With LC-ωPBE-D3(BJ)/SMD//B3LYP-D4 with no outer waters, we obtain for the aqueous conversion of [Zn(C6H5O)(H2O)5]⁺ (octahedral, singlet, ligand bound by 1 phenolic O) to [Zn(C6H5O)(H2O)4]⁺ (trigonal bipyramidal, singlet, ligand bound by 1 phenolic O) (balanced by liquid water; ligand, in any protonation state: phenolate) (remark: not checked against measurements) a standard free energy change ΔG° at 25 °C of -3.6 kJ mol⁻¹.
With r²SCAN, we obtain for an O atom (bonded to 1 Ga and 2 Zn; 3.40 Å from the defect) at interstitial H (charge +1; as a hydroxyl; nearest metals Zn at 2.4 Å, Zn at 2.6 Å, Zn at 2.6 Å, Zn at 2.6 Å and Zn at 2.7 Å) in a-GaZnO (Ga:Zn = 1:5) (remark: not checked against measurements; a learned potential made the glass; without the cell's charged background, about 0.2 eV higher per unit of positive charge; with the core hole its sign may differ) an initial-state oxygen 1s core-electron binding energy minus its mean value in the film without defects of -0.14 eV and an initial-state O 1s core-level binding energy shift relative to the same atom in the defect-free structure of -0.02 eV.
Calculations on N2H4 on an initially clean (111) surface of Cu2O (coverage 0.81 per nm², intact) with HSE06-D3//r²SCAN+rVV10 yield an adsorbate binding energy E_b (more negative = stronger binding) of -1.81 eV.
With r²SCAN-D4/SMD//B3LYP-D4 with no outer waters, we obtain for the formation of [VO2(H2PO4)(OH)]⁻ and H2O from [VO2(OH)2]⁻ and H3PO4 in aqueous media (ligand, in any protonation state: phosphate) (remark: not checked against measurements, and ωB97M-V/SMD's mean absolute error on binding constants is 8.1 log units) a decadic logarithm of K_eq at 25 °C of 4.3.
With LAK on r²SCAN geometries, we obtain for an O atom (of a hydroxyl; neighbours Zn at 1.89 Å (which has 4 O), Zn at 2.13 Å (6 O); H at 0.967 Å; 0.97 Å from the defect) at interstitial H (charge -1; as a hydroxyl; nearest metals Ga at 2.3 Å, Zn at 2.3 Å, Zn at 2.4 Å, Zn at 2.6 Å and Zn at 2.7 Å) in a-GaZnO (Ga:Zn = 1:2) (remark: such values missed their lab check; a learned potential made the glass; metals trap two of the electrons, and in HSE06 such forms are almost never as stable as charge +1; includes a lasting rearrangement of the glass) an oxygen-17 quadrupolar coupling C_Q of -6.29 MHz and a quadrupole asymmetry parameter η of 0.67.
With HSE06, we obtain for the point defect Ge_N in β-Si3N4 (P63/m) (charge -2, spin 1/2, on the N site with 3 Si at a mean 1.74 Å, about Cs symmetry, nucleus: Ge with 3 Si at 2.19 to 2.22 Å, part of the defect, 2.19 Å from the atom with the most spin) (remark: this charge is never the stable one; the isotropic part lacks core polarization) a ⁷³Ge principal hyperfine coupling constant of smallest magnitude of 1.99 MHz, an intermediate-magnitude principal value of the ⁷³Ge hyperfine tensor of 2.02 MHz and a largest-magnitude principal value of the ⁷³Ge hyperfine tensor of 2.63 MHz.
Calculations on the aqueous cleavage of the Si-O bond of Si(OSiH3)(OH)2-OSiH3 (a cluster model of SiO2) by water (3 further explicit waters, in pure water, associative path) with B3LYP-D4/C-PCM (remark: this method missed its lab check) yield a Gibbs free energy increase at 25 °C between the two points that define the ωB97M-V barrier of 93.7 kJ mol⁻¹.
Calculations on an O atom (bonded to 3 In and 1 Ga at 1.97 to 2.34 Å) in amorphous In-Ga-Zn-O (In:Ga:Zn = 2:1:1) (defect-free, quenched sample 2) with LAK on r²SCAN geometries (remark: such values missed their lab check; a learned potential made the glass) yield an oxygen-17 quadrupolar coupling C_Q of -3.56 MHz.